Rh8Pd5Te5 in I4/m, no. 87; r2SCAN; average volume per atom: 16.5 A^3/atom
MgPuO2(OH)4·2H2O in P1, no. 1; r²SCAN+rVV10; average volume per atom: 8.2 A^3/atom